formula; system; theory; remark; result
periodic (111) heterostructure of alternating B1-phase SrO and BaO layers; R-3m symmetry, alternating blocks of 1 and 1 cation planes, mechanically free; r2SCAN+rVV10; not checked against measurements; "share of O in the valence band edge 0.90; share of Ba in the valence band edge 0.06; share of Sr in the conduction band edge 0.49; share of Ba in the conduction band edge 0.46; share of O in the conduction band edge 0.05"
perovskite-type BaZrO3; C2/c film in (110) orientation, strained 0% along both in-plane directions; r2SCAN+rVV10; "not checked against measurements; its symmetry isn't settled"; "share of O in the valence band edge 0.99; share of Zr in the conduction band edge 0.89; share of Ba in the conduction band edge 0.07"
(001) superlattice composed of the perovskites SrTiO3 and CaHfO3; cation planes per layer: 1/1, stress: zero, SG Pc; r2SCAN+rVV10; not checked against measurements; "share of O in the valence band edge 0.94; share of Ti in the conduction band edge 0.87; share of O in the conduction band edge 0.10"
anatase-type TiO2 with S occupying 1 of the O sites in 8 formula units; SG P1, stress = 0; r2SCAN+rVV10; "not checked against measurements; functionals give different space groups"; "share of O in the valence band edge 0.43; share of S in the valence band edge 0.38; share of Ti in the valence band edge 0.19; share of Ti in the conduction band edge 0.97"
TiO2 (rutile); (100) film at +2% biaxial strain, space group Pnn2; r2SCAN+rVV10; not checked against measurements; "share of O in the valence band edge 0.97; share of Ti in the conduction band edge 0.96"
Al/Sb co-substituted anatase TiO2 with 1 Al and 1 Sb on the Ti sublattice per 8 f.u.; most stable of the configurations tested, unstressed P-42m structure; r2SCAN+rVV10; not checked against measurements; "share of O in the valence band edge 0.97; share of Ti in the conduction band edge 0.98"
NaCl-type MgO with 6 Be substituted for Mg per 16 formula units; most favorable arrangement found, P1 symmetry, no external stress; r2SCAN+rVV10; "not checked against measurements; the rock-salt cell is probably only metastable; the rock-salt cell is far from its ideal form"; "share of O in the valence band edge 0.96; share of O in the conduction band edge 0.57; share of Mg in the conduction band edge 0.32; share of Be in the conduction band edge 0.11"
rutile-based superlattice of TiO2 and HfO2 layered parallel to the (001) plane; P21/c symmetry, alternating blocks of 2 and 1 cation planes, mechanically free; r2SCAN+rVV10; "not checked against measurements; the rutile cell can't hold a distortion that may lower it; functionals give different space groups"; "share of O in the valence band edge 0.99; share of Ti in the conduction band edge 0.94"